Simulation summary

Task: estimate the r2SCAN meta-GGA result for barium boride (BaB6) in Pm-3m.
Answer: permittivity at 633 nm (ε1) 12 and permittivity at 633 nm (ε2) 3.0

Q: What does r2SCAN meta-GGA give for rhodium bismuth antimonide (Rh2BiSb) in P-6m2?
A: The permittivity at 633 nm (ε1) is -6.5 and the permittivity at 633 nm (ε2) is 12.